First-principles data

We ran r2SCAN meta-GGA on an O atom (bonded to 1 In, 1 Ga and 1 Zn; 3.90 Å from the defect) at an O vacancy holding one H (charge +1; as H on metal; the missing O was bonded to 1 In and 2 Ga; nearest metals In at 2.0 Å, Ga at 2.7 Å, Ga at 2.9 Å, Zn at 3.2 Å and Zn at 3.3 Å) in low-density a-InGaZnO₄ model with ρ = 4.75 g·cm⁻³ (remark: such values missed their lab check; a learned potential made the glass; includes a lasting rearrangement of the glass) and found that its ¹⁷O quadrupolar coupling constant C_Q is 4.57 MHz and its quadrupole asymmetry parameter η is 0.66.
We ran RPBE//r2SCAN+rVV10 on the etch step (*O)3Si(OCH3) + HF(g) + H2O(g) → (*O)2SiF(OCH3) + *OH + H2O(g) (HF breaking the Si-O back bond, with H2O as the proton's relay) on α-cristobalite SiO₂(101) at a single-silanol coverage of 4.9 groups/nm² (cell area 1.63 nm²) (remark: not checked against measurements; a better way to the gas may need less; the product is barely a minimum) and found that its desorption energy of the gas-phase product is 0.15 eV.
We ran r2SCAN ΔSCF on r2SCAN+rVV10 geometries on a surface Hf atom (bonded to 5 F and 3 O; 1.8 Å below the surface's top heavy atom; one of 3 alike) of fluorinated m-HfO₂(1̄11) slab with 18.3 F atoms per nm² of surface (remark: its lab check passed, but had no case like this; the surface is metastable, as it has a lower form; its calibration, in a metal, may not carry over; less sure for a transition metal in a compound) and found that its EB(Hf 4f7/2) (E_vac = 0, calibrated to one experimental line) is 24.59 eV.
We ran rev-vdW-DF2 on Ru(101̄5) with adsorbed cyclo-C(CH₂CH₃)CH₂CH₂CH₂CH and found that its shortest interfacial H–Ru bond, adsorbate H to surface Ru is 1.94 Å, its shortest interfacial C–Ru bond, adsorbate C to surface Ru is 2.12 Å, its maximum C-C bond length within the adsorbate is 1.54 Å and its d(C–H) in the adsorbate is 1.16 Å.
We ran transition-state theory on r2SCAN+rVV10 on tricarbonyl(trimethylenemethane)ruthenium adsorbed on a full inhibitor layer of pyridine (bound by pyridine → C5H4N* + ½ H2; 4.6 per nm²), less one molecule per cell, on bare Mo(110) (1.54 nm² cell, gas at 10 Pa) (remark: not checked against measurements; with estimated vibrations) and found that its log10 of the fractional coverage of physisorbed or chemisorbed intact molecules in equilibrium with the gas at 250 °C, not counting reactions is -8.8.
We ran r2SCAN+rVV10 on the band of the Ge-Cl stretch of Cl bonded to Ge (one mode per cell) at the reacting site after the step SiH2Cl2(g) → SiH2Cl* + Cl* (at neighbouring atoms of two dimers in one row (bare Ge and bare Ge)) on otherwise H-covered Si(001)-2×1 (2.4 nm² cell) (remark: the product may have lower forms) and found that its band position (harmonic approximation) is 381 cm^-1 and its harmonic frequency with H replaced by D is 381 cm^-1.